Compound & Symmetry & System & Functional & Surface energy [J/m²] \\
\hline
TiNb5C5 & C2/m & (010) surface & DFT (r2SCAN) & 1.8 \\
(2 1 1)-oriented YB$_{12}$ surface & Fm$\bar{3}$m, No. 225 & - & DFT (r2SCAN) & 2.9 \\
(3 1 0)-oriented PdSe surface & P4$_2$/mbc, No. 135 & - & DFT (r2SCAN) & 0.8 \\
Cu2Al2TeSe3 & C2 & (11-1) surface & r²SCAN+rVV10 & 0.6 \\